First-principles data

interstitial hydrogen in amorphous SnO2, 156-atom supercell, sample 1 | DD-PBE0 + transition-state theory with r2SCAN prefactors (remark: a learned potential made the glass; the activation energy is too high, to judge by measurements on In-Ga-Zn oxides) | activation energy of the defect's diffusivity (charge +1, 100 to 400 °C) 1.23 eV | log10 of the diffusivity's Arrhenius prefactor in cm²/s (charge +1, 100 to 400 °C) -1.6
interstitial H in amorphous In-Sn-Zn oxide (In:Sn:Zn = 1:1:1), mean over samples | HISS + transition-state theory with r2SCAN prefactors (remark: a learned potential made the glass; the activation energy is too high, to judge by measurements on In-Ga-Zn oxides) | activation energy of the defect's diffusivity (charge +1, 100 to 400 °C) 1.51 eV